Computed values

| formula | space group | method | result |
|---|---|---|---|
| tetragonal TiCuGeSi | P4/nmm, no. 129 | DFT-r2SCAN | Vzz at the Si nucleus -2.95 ×10²¹ V/m²; ηQ(Si) 0.00 |
| tetragonal HfPt6Sn | P4/mmm, no. 123 | DFT-r2SCAN | Sn 5p orbital occupancy per atom 2.5; normalized first moment of the occupied Sn 5p projected density of states about EF -5.37 eV |